{"formula": "sapphire (Al2O3)", "case": "Cr on the Al site (Cr_Al), charge +1, spin 1, about C1 symmetry, nucleus: Cr with 6 O at 1.84 to 1.96 Å, part of the defect and with the most spin", "xc": "PBEsol on HSE06 geometries", "spin density integrated over the atom's Voronoi cell [electrons]": 1.876}
{"formula": "diamond cubic Si", "sg": "No. 227", "case": "Cl-Se pair (Cl_i–Se_Si), charge 0, spin 1/2, about Cs symmetry, nucleus: Si with 4 Si at 2.35 to 2.36 Å, 4.65 Å from the atom with the most spin, mean of 2 alike", "xc": "PBEsol on HSE06 geometries", "remark": "probably depends on the cell's size; sensitive to the k-mesh", "spin density integrated over the atom's Voronoi cell [electrons]": 0.004}
{"formula": "rutile SnO2", "sg": "No. 136", "case": "Ni on the Sn site (Ni_Sn), charge -1, spin 3/2, about D2h symmetry, nucleus: Sn with 6 O at 2.06 to 2.07 Å, 5.74 Å from the atom with the most spin, mean of 8 alike", "xc": "r2SCAN on HSE06 geometries", "remark": "the ground state is unsure", "spin density integrated over the atom's Voronoi cell [electrons]": 0.000}
{"formula": "hexagonal La2O3", "case": "vacancy-Si pair (V_O–Si_La), charge +2, spin 1/2, on the O site with 6 La at a mean 2.73 Å, about Cs symmetry, nucleus: Si with 4 O at 1.65 to 1.68 Å, part of the defect, 6.0 Å from the atom with the most spin", "xc": "HSE06 hybrid DFT", "spin density integrated over the atom's Voronoi cell [electrons]": 0.001}